Simulation summary

Crystal; Symmetry; Case; experiment; Theory; Result
tetragonal WO3; P4/ncc; -1% biaxial strain in the (001) plane; -; r²SCAN; "highest Γ-point phonon frequency of the simulation cell 1080 cm-1; energy difference ΔE with respect to the unstrained lattice 1.601 meV per atom; mean in-plane normal stress in the tension-positive convention -1.971 GPa"
FeIr3; P4/mmm, No. 123; (110)-plane biaxial strain: +3.6%; -; PET-OMat-S (machine-learned potential); "highest Γ-point phonon frequency of the simulation cell 188.1 cm-1; energy difference ΔE with respect to the unstrained lattice 57.78 meV per atom; mean in-plane normal stress in the tension-positive convention 18.04 GPa"
La2Lu3ZrGa4; C222; -; -; PET-OMAD-S (machine-learned potential); "highest Γ-point phonon frequency of the simulation cell 213.1 cm-1; excess enthalpy over a mechanical mixture of I4/mmm LaLu2Ga2 and I4/mmm LaZr2Ga2 28.71 meV per atom"
KMgBi; P4/nmm; -; -; HSE; highest Γ-point phonon frequency of the simulation cell 252.6 cm-1
Ta2O5; Pmmn, No. 59; (001)-plane biaxial strain: +3%; -; r²SCAN; "highest Γ-point phonon frequency of the simulation cell 890.7 cm-1; energy difference ΔE with respect to the unstrained lattice 39.46 meV per atom; mean in-plane normal stress in the tension-positive convention 14.71 GPa"
YInSe2; R-3m; -; -; r²SCAN; highest Γ-point phonon frequency of the simulation cell 200.2 cm-1
cinnabar-type HgSe; P3121; -; -; HSEsol; highest Γ-point phonon frequency of the simulation cell 229.7 cm-1
zircon-type ScVO4; I41/amd, No. 141; -; -; r²SCAN; highest Γ-point phonon frequency of the simulation cell 938.2 cm-1
Ir4SbAs3Te4; Cm, No. 8; -; -; MACE-MPA-0 (machine-learned potential); "highest Γ-point phonon frequency of the simulation cell 225.9 cm-1; excess enthalpy over a mechanical mixture of Pmn21 IrAsTe and Pmn21 IrSbTe 14.38 meV per atom"
Ru; Fm-3m; -; "Ru (P63/mmc): longitudinal speed of sound 6728 m/s (polycrystal, 293 K), transverse speed of sound 3668 m/s (polycrystal, 293 K), Debye temperature 600 K (0 K); Ru (hcp, P63/mmc): Poisson's ratio 0.251"; r²SCAN; "highest Γ-point phonon frequency of the simulation cell 139.9 cm-1; isotropic Poisson ratio (VRH) 0.260; longitudinal wave velocity of the polycrystalline aggregate 6.914 km s⁻¹; transverse acoustic velocity vT in polycrystalline form 3.939 km s⁻¹; Debye temperature from elastic constants 545.9 K"
Sc3IrPt2; C2/m, No. 12; -; -; r²SCAN; highest Γ-point phonon frequency of the simulation cell 309.1 cm-1
MnPtF6; R-3, No. 148; +1% uniaxial deformation along [11-20]; -; HSE; "highest Γ-point phonon frequency of the simulation cell 645.1 cm-1; maximum local spin moment 4.437 μ_B"
ordered MgTe0.5Se0.5; P4/mmm, No. 123; -; -; r²SCAN; "highest Γ-point phonon frequency of the simulation cell 241.5 cm-1; excess enthalpy over a mechanical mixture of Fm-3m MgSe and Fm-3m MgTe 58.31 meV per atom"
K2MnF2Cl4; I4/mmm, No. 139; -; -; r²SCAN; "highest Γ-point phonon frequency of the simulation cell 646.0 cm-1; maximum local spin moment 2.664 μ_B"
BiSbOSe2; Cmc21, No. 36; -; -; SevenNet-l3i5 (machine-learned potential); highest Γ-point phonon frequency of the simulation cell 401.3 cm-1
ordered AlAs0.5P0.5; P-4m2, No. 115; -; -; HSE; highest Γ-point phonon frequency of the simulation cell 421.2 cm-1